Calculated properties

At the r2SCAN level, a-SiO₂/(Ba,Ge)Ox/a-HfO₂ (Ba:Ge = 75:25 in the interlayer) (remark: a learned potential made the glass) shows an added thickness of 3.01 Å and a (E − E_crystalline oxide) per cation of -1.24 eV.
According to r2SCAN, amorphous SiO2/HfO2 with an oxide layer of 50% Ba and 50% P (remark: a learned potential made the glass) has an added thickness of 3.45 Å and a (E − E_crystalline oxide) per cation of -1.71 eV.
According to r2SCAN, amorphous SiO2/HfO2 with an oxide layer of 50% Al and 50% P (remark: a learned potential made the glass) has an added thickness of 2.97 Å and a (E − E_crystalline oxide) per cation of -0.285 eV.
At the r2SCAN level, a-SiO₂/(Dy,In)Ox/a-HfO₂ (Dy:In = 75:25 in the interlayer) (remark: a learned potential made the glass) shows an added thickness of 2.51 Å and a (E − E_crystalline oxide) per cation of 0.092 eV.
At the r2SCAN level, a-SiO₂/(Nb,Ra)Ox/a-HfO₂ (Nb:Ra = 75:25 in the interlayer) (remark: a learned potential made the glass) shows an added thickness of 3.48 Å and a (E − E_crystalline oxide) per cation of -0.596 eV.
At the r2SCAN level, a-SiO₂/(Ca,Po)Ox/a-HfO₂ (Ca:Po = 50:50 in the interlayer) (remark: a learned potential made the glass) shows an added thickness of 2.60 Å and a (E − E_crystalline oxide) per cation of -0.422 eV.
At the r2SCAN level, a-SiO₂/(Lu,P)Ox/a-HfO₂ (Lu:P = 75:25 in the interlayer) (remark: a learned potential made the glass) shows an added thickness of 2.86 Å and a (E − E_crystalline oxide) per cation of -0.124 eV.
At the r2SCAN level, a-SiO₂/(Cs,Mo)Ox/a-HfO₂ (Cs:Mo = 75:25 in the interlayer) (remark: a learned potential made the glass) shows an added thickness of 4.10 Å and a (E − E_crystalline oxide) per cation of -1.72 eV.
At the r2SCAN level, amorphous SiO2/HfO2 with an oxide layer of 50% Al and 50% Mo (remark: a learned potential made the glass) shows an added thickness of 3.29 Å and a (E − E_crystalline oxide) per cation of 0.114 eV.
According to r2SCAN, amorphous SiO2/HfO2 with an oxide layer of 75% Ta and 25% Be (remark: a learned potential made the glass) has an added thickness of 2.75 Å and a (E − E_crystalline oxide) per cation of 0.274 eV.
At the r2SCAN level, a-SiO₂/(V,Ra)Ox/a-HfO₂ (V:Ra = 75:25 in the interlayer) (remark: a learned potential made the glass) shows an added thickness of 3.69 Å and a (E − E_crystalline oxide) per cation of -0.844 eV.
At the r2SCAN level, amorphous SiO2/HfO2 with an oxide layer of 75% Yb and 25% B (remark: a learned potential made the glass) shows an added thickness of 2.38 Å and a (E − E_crystalline oxide) per cation of 0.098 eV.